{"formula": "cubic silicon carbide (SiC)", "sg": "F-43m, #216", "case": "Nb on Si's site at the C core of the 30° Shockley partial, Burgers vector 1/6⟨112⟩, line along ⟨110⟩, glide plane (111), core structure: glide set, with its core atoms paired along the line, one defect per 12.3 Å of line", "xc": "DFT-r2SCAN", "distance from Nb to its nearest atom (at the core, charge +1) [Å]": 1.99, "Löwdin charge of Nb (at the core, charge +1) [e]": 1.23, "distance of its best site from the core's centre (charge +1) [Å]": 2.7, "excess Voronoi volume of its best site in the clean core (charge +1) [%]": 4.5}